crystal  symmetry  system  functional  remark  result
monoclinic Ba$_2$SrY$_2$Cu$_2$PtO$_{10}$  C2/m  -  r²SCAN and HSE06  -  static dielectric constant ε$_0$ 14.7
orthorhombic Ba$_5$Nb$_2$O$_{10}$  Cmc2$_1$  holes  r²SCAN+SOC  The holes are so heavy that they may hop rather than move in bands, which the calculation assumes  Seebeck coefficient (1e+18 cm⁻³ doping, 300 K) 762 μV K⁻¹; Seebeck coefficient (1e+19 cm⁻³ doping, 300 K) 563 μV K⁻¹; Seebeck coefficient (1e+20 cm⁻³ doping, 300 K) 365 μV K⁻¹; Seebeck coefficient (1e+21 cm⁻³ doping, 300 K) 166 μV K⁻¹